Formula & Symmetry & System & Theory & Remark & Result & measured \\
\hline
CGSe & I$\bar{4}$2m & - & HSE12s & - & computed band gap 2.4 eV & CuGaSe2 (chalcopyrite, I-42d): band gap = 1.65 eV (298 K) \\
Cd3Hg3S2Se4 & P3m1 & - & PBEsol & - & bulk modulus 54 GPa & - \\
K2RbScI6 & R3 & on the lattice of K2RbYI6 & SevenNet-l3i5 (machine-learned potential) & without LO-TO splitting & top optical phonon 178 cm⁻¹ & - \\
ε-InSe & P-6m2 & - & r²SCAN+rVV10 & - & volume 29 Å³ per atom & - \\